Cs2CuHCl6 (space group C2/m) / HSE06 / calculated bandgap energy: 1.7 eV
ZrSi₂S₆ (space group C2/m, no. 12) / vdW-DF-cx / magnetization M: 0.0 μB per atom
BaFe₂Se₄ (space group I4/m, no. 87) / r2SCAN / ΔE_f: -1.0 eV/atom
MgZnSi₂O₆ (space group C2/c, no. 15) / an optimally tuned hybrid with spin-orbit coupling / calculated bandgap energy: 7.7 eV
BaSrNb₂O₇ (space group Cmc2₁, no. 36) / r2SCAN, an upper bound / polar well depth: 6.0 meV/atom / polarisation reversal barrier: 6.0 meV/atom
Y₂Pb₅Sn (space group Pmmm, no. 47) / r2SCAN / magnetization M: 0.0 μB per atom
ZnGe₂Se₃ (space group P3m1, no. 156) / r2SCAN+rVV10 / average volume per atom: 23 A^3/atom
BaGa₃Al₂ (space group I4/mmm, no. 139) / r2SCAN / crystallographic density D_x: 4.86 g/cc / energy above the convex hull of competing phases: 110 meV/atom / energy of cohesion: 3.24 eV/atom / electronic DOS g(E_F): 0.34 per eV per atom
CuZnTlP4 (space group F222) / r2SCAN+rVV10 / ΔE_f: -0.1 eV/atom
HfMnB₄ (space group Cmmm, no. 65) / r2SCAN / calculated bandgap energy: 0.0 eV
KTlBi₂S₄ (space group P2/m, no. 10) / r2SCAN+rVV10 / m_e*: 0.24 m₀
Rb2K5ZnSn (space group P-6m2) / r2SCAN / crystallographic density D_x: 1.59 g/cc / energy above the convex hull of competing phases: 47 meV/atom / energy of cohesion: 1.23 eV/atom / electronic DOS g(E_F): 0.60 per eV per atom
CaY₂H₄O₂ (space group P-3m1, no. 164) / r2SCAN / magnetization M: 0.0 μB per atom
KLiIn₂Sb₂ (space group P3m1, no. 156) / r2SCAN / magnetization M: 0.0 μB per atom
Na₂LiAuTe₂ (space group C2/c, no. 15) / r2SCAN+rVV10 / ΔE_f: -0.8 eV/atom
TlSn₂Te₃ (space group P-3m1, no. 164) / r2SCAN+rVV10 / average volume per atom: 32 A^3/atom
Ba₂GaSi₃ (space group P3m1, no. 156) / r2SCAN / ΔE_f: -0.5 eV/atom
Hg₃GeF₆ (space group R-3, no. 148) / HSE06 / calculated bandgap energy: 2.9 eV
Mg₅CuHg₃ (space group P-62m, no. 189) / r2SCAN / average volume per atom: 20 A^3/atom
BaNb₂WSe₆ (space group P-6, no. 174), gap: own, wavelength: 589, thickness: 500 / r2SCAN with independent particles and r2SCAN's gap, at long wavelengths / independent-particle refractive index in the long-wavelength limit: 3.31 / zero-frequency birefringence at the independent-particle level: 0.692
CaMg₂SbN (space group P4/mmm, no. 123) / r2SCAN / ion-clamped dielectric constant (r²SCAN): 12.58
ZrTiTe₄ (space group P2/m, no. 10) / r2SCAN+D4 / magnetization M: 0.0 μB per atom
ZnIn₂Se₃S (space group Amm2, no. 38) / r2SCAN, averaged at 300 K / average hole effective mass: 0.80 m₀
Bi₂Ti₂S₅ (space group P-6m2, no. 187) / r2SCAN+D4 / average volume per atom: 22 A^3/atom
K₅Li₅Sb₂ (space group R-3m, no. 166) / r2SCAN / magnetization M: 0.0 μB per atom
In₂Te (space group P-3m1, no. 164) / r2SCAN+rVV10 / average volume per atom: 34 A^3/atom
SbO(AsO₄) (space group P2₁2₁2₁, no. 19) / r2SCAN+rVV10 / crystallographic density D_x: 4.69 g/cc / energy above the convex hull of competing phases: -55 meV/atom / energy of cohesion: 4.30 eV/atom
ThZnAsN (space group P4/nmm, no. 129) / HSE06 / calculated direct gap E_g^dir: 1.10 eV / crystallographic density D_x: 8.47 g/cc
Na7Zn3Cl13 (space group P63) / HSE06 / calculated bandgap energy: 5.7 eV
Rb₂TlBiF₆ (space group R3, no. 146) / r2SCAN+rVV10 / magnetization M: 0.0 μB per atom
CsSrAsO₄ (space group Cmcm, no. 63) / r2SCAN / ΔE_f: -2.2 eV/atom
(101)-oriented TaNiB₂ surface (space group Pnma, no. 62), spin-restricted / r2SCAN / γ_surf: 3.1 J m⁻²